First-principles data

Q: What does CCSD(T) with measured sublimation enthalpies give for the reaction Mo(CH2CHCH2)Cp(CO)2(g) + 4 N2H4(g) → Mo(s) + 8 HCN(g) + 2 CO(g) + 9 H2(g)?
A: The ΔH_rxn(298 K) is 5.94 eV.

Task: estimate the ωB97M(2) with measured sublimation enthalpies result for the reaction IrF6(g) + 3/4 Si2H6(g) → Ir(s) + 3/2 SiF4(g) + 9/4 H2(g) (remark: the same calculation in ωB97M-V missed its lab check).
Answer: ΔH_rxn(298 K) -15.21 eV

Task: estimate the ωB97M-V with measured sublimation enthalpies result for the reaction Ru(C2H5)Cp(CO)2(g) + (CH3)3CNH2(g) → Ru(s) + 5 C2H4(g) + HCN(g) + 2 CO(g) (remark: this method missed its lab check).
Answer: ΔH_rxn(298 K) 5.04 eV

Task: estimate the CCSD(T) with measured sublimation enthalpies result for the reaction Rh(EtCp)(CO)2(g) → Rh(s) + cyclo[C(CHCH3)CHCHCHCH](g) + 2 CO(g) + 1/2 H2(g).
Answer: ΔH_rxn(298 K) 1.85 eV